Calculated properties

Cd at the [1-100](11-21) STGB in hcp Ti (tilt axis [1-100], boundary plane (11-21)), Ti substitutional site, 3.9 Å off the boundary plane, 1 solute/0.74 nm² / r²SCAN (remark: this method missed its lab check) / segregation energy ΔE_seg from a bulk Ti substitutional site (negative if bound) 0.13 eV